crystal; system; functional; remark; result
Si(111), with one H on each top Si atom; ordered monolayer of the alkene C20H40 (Si-H* + R-CH=CH2 → Si-CH2CH2R*, R = octadecyl), 3.13 molecules per nm², 2 per cell; optB88-vdW on rev-vdW-DF2 geometries; "this kind of calculation missed its lab check; such changes were mostly too negative"; change in work function on coating (the step in the vacuum level, with no band bending) -0.68 eV
pristine (0001) face of the α polymorph of Al2O3; ordered monolayer of the carboxylic acid C12H24O3 (R-COOH → RCOO* + H*, R = 11-hydroxyundecyl, H* on a surface anion), molecular coverage 3.41 nm⁻², 2 per periodic cell; rev-vdW-DF2; "this kind of calculation missed its lab check; such changes were mostly too negative"; change in work function on coating (the step in the vacuum level, with no band bending) -1.33 eV
bare anatase TiO2(101); ordered monolayer of the carboxylic acid C11H5F17O2 (R-COOH → RCOO* + H*, R = 1H,1H,2H,2H-perfluorodecyl, H* on a surface anion), 2.58 molecules per nm², 1 per cell; optB88-vdW on rev-vdW-DF2 geometries; "this kind of calculation missed its lab check; such changes were mostly too negative"; change in work function on coating (the step in the vacuum level, with no band bending) -0.57 eV
bare Ru(0001) surface; ordered monolayer of the phosphonic acid C6H7O3P (R-PO(OH)2 → RPO3* + H2, R = phenyl), molecular coverage 4.54 nm⁻², 2 per periodic cell; optB88-vdW on rev-vdW-DF2 geometries; "this kind of calculation missed its lab check; such changes were mostly too negative; noisy by about 0.05 eV"; change in work function on coating -1.29 eV
α-cristobalite SiO2(101) surface with 4.9 single silanol groups per nm²; ordered monolayer of the aminosilane C10H17NSi (O-H* + R-SiMe2(NMe2) → O-SiMe2R* + HNMe2, R = phenyl), molecular coverage 2.45 nm⁻², 2 per periodic cell; rev-vdW-DF2; "this kind of calculation missed its lab check; such changes were mostly too negative"; change in work function on coating (the step in the vacuum level, with no band bending) -0.80 eV
bare Ta(110) surface; ordered monolayer of the phosphonic acid C18H39O3P (R-PO(OH)2 → RPO3H* + ½ H2, R = octadecyl), molecular coverage 3.72 nm⁻², 2 per periodic cell; BEEF-vdW on rev-vdW-DF2 geometries; "this kind of calculation missed its lab check; such changes were mostly too negative"; change in work function on coating -2.29 eV
bare (100) surface of TiN; ordered monolayer of the amine C12H27N (R-NH2 → RNH2*, R = dodecyl), molecular coverage 3.2 nm⁻², 2 per periodic cell; optB88-vdW on rev-vdW-DF2 geometries; "this kind of calculation missed its lab check; such changes were mostly too negative; noisy by about 0.05 eV"; change in work function on coating -1.59 eV
unmodified HfO2(-111) in the monoclinic phase; ordered monolayer of the phosphonic acid C18H39O3P (R-PO(OH)2 → RPO3H* + H*, R = octadecyl, H* on a surface anion), molecular coverage 2.29 nm⁻², 1 per periodic cell; r2SCAN+rVV10 on rev-vdW-DF2 geometries; "this kind of calculation missed its lab check; such changes were mostly too negative; protons moved, so the layer isn't quite the equation's product"; change in work function on coating (the step in the vacuum level, with no band bending) -1.24 eV
bare Ag(111) surface; ordered monolayer of the phosphonic acid C10H6F17O3P (R-PO(OH)2 → RPO3H* + ½ H2, R = 1H,1H,2H,2H-perfluorodecyl), molecular coverage 3.47 nm⁻², 1 per periodic cell; BEEF-vdW on rev-vdW-DF2 geometries; "this kind of calculation missed its lab check; such changes were mostly too negative"; change in work function on coating 1.42 eV
bare Au(111) surface; ordered monolayer of the phosphonic acid C10H6F17O3P (R-PO(OH)2 → RPO3H* + ½ H2, R = 1H,1H,2H,2H-perfluorodecyl), molecular coverage 2.29 nm⁻², 1 per periodic cell; BEEF-vdW on rev-vdW-DF2 geometries; "this kind of calculation missed its lab check; such changes were mostly too negative; without the herringbone reconstruction"; change in work function on coating 0.86 eV
bare Co(0001) surface; ordered monolayer of the phosphonic acid C2H7O3P (R-PO(OH)2 → RPO3H* + ½ H2, R = ethyl), molecular coverage 3.17 nm⁻², 1 per periodic cell; r2SCAN+rVV10 on rev-vdW-DF2 geometries; "this kind of calculation missed its lab check; such changes were mostly too negative"; change in work function on coating -1.59 eV
bare Cu(100) surface; ordered monolayer of the phosphonic acid C12H11O3P (R-PO(OH)2 → RPO3H* + ½ H2, R = biphenyl-4-yl), molecular coverage 3.94 nm⁻², 2 per periodic cell; optB88-vdW on rev-vdW-DF2 geometries; "this kind of calculation missed its lab check; such changes were mostly too negative; noisy by about 0.05 eV"; change in work function on coating -1.69 eV